Simulation summary

## amorphous indium zinc oxide with an atomic In:Zn ratio of 1:2, O atom (bonded to 1 In and 3 Zn; 3.21 Å from the defect) at an O vacancy with one H 2.9 Å away (charge -1; as H on metal; the missing O was bonded to 1 In and 3 Zn; the metals nearest to the vacant site are Zn at 1.5 Å, Zn at 1.6 Å, Zn at 1.9 Å, In at 2.7 Å and In at 2.9 Å)
r2SCAN results
remark: such values missed their lab check; a learned potential made the glass; metals trap two of the electrons, and in HSE06 such forms are almost never as stable as charge +1
C_Q (e²qQ/h) of ¹⁷O: 2.54 MHz
quadrupole asymmetry parameter η: 0.61

## amorphous gallium zinc oxide with an atomic Ga:Zn ratio of 5:1, Ga atom (bonded to 4 O; 3.57 Å from the defect) at interstitial H (charge -1; as H on metal; nearest metals Ga at 1.7 Å, Ga at 1.8 Å, Ga at 2.8 Å, Ga at 3.0 Å and Ga at 3.6 Å)
HSE06 on r²SCAN geometries results
remark: such values missed their lab check; a learned potential made the glass; usually not the lowest form at this charge; includes a lasting rearrangement of the glass
⁷¹Ga C_Q: -20.6 MHz

## amorphous Ga$_2$O$_3$ (a-Ga$_2$O$_3$), Ga atom (bonded to 4 O; 3.40 Å from the defect) at interstitial H (charge +1; as a hydroxyl; nearest metals Ga at 2.5 Å, Ga at 2.5 Å, Ga at 2.8 Å, Ga at 2.9 Å and Ga at 3.2 Å)
r2SCAN results
remark: not checked against measurements; a learned potential made the glass; includes a lasting rearrangement of the glass; without the cell's charged background, about 0.2 eV higher per unit of positive charge; with the core hole its sign may differ
initial-state contribution to the Ga 1s binding energy shift from the average over Ga atoms in the defect-free film: 0.22 eV
ΔE$_B$(Ga 1s, initial state) with respect to the same site in the defect-free cell: 0.05 eV

## OH⁻-induced Si–O bond scission in Si(CH$_3$)(OH)$_2$–OSiH$_3$ (low-k OSG cluster model) in aqueous solution, associative path, 1 extra explicit water, 1 M etchant
LC-ωPBE-D3(BJ)/SMD//B3LYP-D4 results
remark: this method missed its lab check; with so few waters the barrier may be far off
Gibbs free energy of activation ΔG‡ at 25 °C for the greatest climb from the reactants or any previously reached minimum: 55.7 kJ/mol
lg(k/s⁻¹) per bond from Eyring theory at 25 °C and c(etchant) = 1 mol/L: 3.0

## WSi$_2$ (tungsten disilicide) (space group I4/mmm), Fe$_{Si}$ center
RPBE on r²SCAN geometries results
remark: not checked against measurements; may not be converged with the cell's size
defect formation energy of dissolved Fe, chemical potentials fixed by bulk Fe and bulk Si: 1.55 eV

## Ta$_2$C (tantalum hemicarbide) (space group P-3m1), scandium diffusing by the vacancy mechanism, replacing tantalum, with a tantalum-site vacancy as its partner
PBEsol on r²SCAN geometries results
remark: the same calculation in r2SCAN missed its lab check
E$_a$ for diffusion at constant c$_v$: 3.07 eV

## cation-codoped polar orthorhombic HfO$_2$ containing Sc (9.38% of cation sites) and V (9.38% of cation sites), unstressed, disorder represented by a single Hf$_{26}$Sc$_3$V$_3$O$_{64}$ quasirandom cell
PBEsol results
remark: not checked against measurements
unit-cell edge length a: 5.251 Å
b lattice parameter: 4.987 Å
unit-cell parameter c: 5.030 Å

## second transition state in the aqueous cleavage of the Si-N bond of Si(NHSiH3)3-NH2 (a cluster model of silicon nitride) by HO2⁻ (keeping its O-O bond), 3 further explicit waters, etchant at 1 mol/L, associative path; at this point: H transfer
B3LYP-D4/C-PCM results
magnitude of the imaginary vibrational frequency: 1012 1/cm

## one W adatom on 0.25 ML C/Cu(100)
r²SCAN+rVV10 results
remark: this method missed its lab check on metal adatoms; the adatom is metastable, as it's lower once it enters or rearranges the surface; functionals disagree on its spin; the added element's arrangement is assumed
adatom adsorption energy, E$_{ads}$ = E(slab+atom) − E(slab) − E(atom): -4.903 eV

## polar Pca2₁ phase of HfO$_2$ with 3.12 cat.% Be and compensating vacancies on 1.56% of O sites, uniform switching with polar-spacer interchange, (001) film, ε$_{biax}$ = +2%, one quasirandom Hf$_{31}$BeO$_{63}$ cell
r²SCAN+rVV10 results
volume per cation site at the transition state: 34.32 Å³
calculated bandgap energy (at the transition state): 4.37 eV

## amorphous In-Ga oxide (In:Ga = 1:1), O atom (bonded to 1 In and 3 Ga; 2.93 Å from the defect) at an O vacancy with one H 3.3 Å away (charge -1; as H on metal; the missing O was bonded to 1 In and 2 Ga; the metals nearest to the vacant site are In at 1.5 Å, Ga at 1.7 Å, Ga at 2.7 Å, Ga at 3.5 Å and In at 3.7 Å)
LAK on r²SCAN geometries results
remark: such values missed their lab check; a learned potential made the glass; metals trap two of the electrons, and in HSE06 such forms are almost never as stable as charge +1
C_Q (e²qQ/h) of ¹⁷O: 2.21 MHz

## α-Ga$_2$O$_3$:Ta (R-3c) with 1.56% of Ga replaced by Ta (6.5 × 10^20 cm^-3), periodic charge-neutral dopants, lattice of the undoped crystal from r2SCAN, site point group 1, no spin-orbit coupling
TASK on r²SCAN geometries results
remark: the same calculation in HSE06 missed its lab check; another form is close in energy, and other methods may prefer it; the band is ill-defined, so it's taken as rigid; dopant states pin the Fermi level, so the carrier count is an estimate
Fermi level position with respect to the valence band edge (E$_F$ − E$_v$): 5.357 eV